Calculated properties

| compound | case | method | remark | lowest segregation energy relative to the same kind of site in bulk TiSi2 (negative if bound) [eV] |
|---|---|---|---|---|
| (113) twin boundary containing interstitial F atoms in TiSi2 (Strukturbericht C54) | 1.4 solute atoms per nm², with a the shortest axis and c the longest | RPBE | not checked against measurements | -2.38 |